Simulation summary

Calculations on an inhibitor layer of benzoic acid (bound by PhCOOH → C7H5O2* + ½ H2) on W(110) (clean surface) (1.48 nm² cell) with rev-vdW-DF2//r2SCAN+rVV10 (remark: r2SCAN+rVV10 missed its lab check on layers' densities and losses) yield a reaction energy per added molecule (from 0 to 0.7 per nm²) of -3.90 eV, a reaction energy per added molecule (from 0.7 to 1.3 per nm²) of -4.22 eV, a reaction energy per added molecule (from 1.3 to 2 per nm²) of -4.27 eV and a reaction energy per added molecule (from 2 to 2.7 per nm²) of -1.02 eV.

Calculations on an inhibitor layer of (dimethylamino)trimethylsilane (bound by SiMe3(NMe2) + F* → C2H6N* + SiC3H9F) on fluorine-functionalized amorphous HfO$_{2}$ at a coverage of 6.7 F/nm² (1.19 nm² cell) with HSE06-D3(BJ)//r2SCAN+rVV10 (remark: r2SCAN+rVV10 missed its lab check on layers' densities and losses; another form might fill its gaps; one patch of a glass that a learned potential made; the slab has a lower form; this layer may not form) yield a reaction energy per added molecule (from 1.7 to 2.5 per nm²) of -0.09 eV and a reaction energy per added molecule (from 2.5 to 3.3 per nm²) of 0.45 eV.

With r2SCAN+rVV10 on rev-vdW-DF2 geometries, we obtain for an ordered monolayer of the aminosilane C6H17NSi (O-H* + R-SiMe2(NMe2) → O-SiMe2R* + HNMe2, R = ethyl) on hydroxylated α-quartz SiO$_{2}$(0001) (9.7 geminal silanols/nm²) (remark: not checked against measurements; a small difference, which magnifies errors) a reaction energy per added molecule (on going from 1.95 to 2.44 per nm², negative if favourable) of -0.7 eV and a reaction energy per added molecule (on going from 2.44 to 3.25 per nm², negative if favourable) of 0.4 eV.

Calculations on an inhibitor layer of 1,3-dimethylimidazol-2-ylidene (bound by IMe → IMe*) on non-crystalline Al$_{2}$O$_{3}$ with 7.2 surface OH groups per square nanometer (1.11 nm² cell) with r2SCAN+rVV10 (remark: this method missed its lab check on layers' densities and losses; one more molecule would fit; one patch of a glass that a learned potential made; the slab has a lower form) yield a reaction energy per added molecule (from 0 to 0.9 per nm²) of -1.89 eV and a reaction energy per added molecule (from 0.9 to 1.8 per nm²) of -0.76 eV.

Calculations on an inhibitor layer of diethyl disulfide (bound by Et2S2 → 2 C2H5S*) on clean (100)-oriented TiN surface (1.78 nm² cell) with r2SCAN+rVV10 (remark: this method missed its lab check on layers' densities and losses) yield a reaction energy per added molecule (from 0 to 0.6 per nm²) of -2.97 eV, a reaction energy per added molecule (from 0.6 to 1.1 per nm²) of -2.88 eV, a reaction energy per added molecule (from 1.1 to 1.7 per nm²) of -2.88 eV and a reaction energy per added molecule (from 1.7 to 2.2 per nm²) of -2.69 eV.

Calculations on an inhibitor layer of hexamethyldisilazane (bound by SiMe3(NHSiMe3) → Si2C6H18N* + ½ H2) on Cu(111) (clean surface) (1.48 nm² cell) with RPBE//r2SCAN+rVV10 (remark: r2SCAN+rVV10 missed its lab check on layers' densities and losses; the full layer is unfavourable at 200 °C and 100 Pa; this layer may not form) yield a reaction energy per added molecule (from 2 to 2.7 per nm²) of 1.54 eV and a reaction energy per added molecule (from 2.7 to 3.4 per nm²) of 6.80 eV.

With rev-vdW-DF2, we obtain for an ordered monolayer of the carboxylic acid C9H18O2 (R-COOH → RCOO* + ½ H2, R = octyl) on bare Ru(0001) (remark: not checked against measurements; a small difference, which magnifies errors) a reaction energy per added molecule (on going from 3.97 to 4.54 per nm², negative if favourable) of -2.5 eV and a reaction energy per added molecule (on going from 4.54 to 5.29 per nm², negative if favourable) of -1.2 eV.

With rev-vdW-DF2//r2SCAN+rVV10, we obtain for an inhibitor layer of 1-octanethiol (bound by OctSH → C8H17S* + ½ H2) on Mo(110) (clean surface) (1.54 nm² cell) (remark: r2SCAN+rVV10 missed its lab check on layers' densities and losses) a reaction energy per added molecule (from 0 to 0.7 per nm²) of -3.21 eV, a reaction energy per added molecule (from 0.7 to 1.3 per nm²) of -3.27 eV, a reaction energy per added molecule (from 1.3 to 2 per nm²) of -2.88 eV, a reaction energy per added molecule (from 2 to 2.6 per nm²) of -2.63 eV, a reaction energy per added molecule (from 2.6 to 3.3 per nm²) of -2.74 eV and a reaction energy per added molecule (from 3.3 to 3.9 per nm²) of -3.29 eV.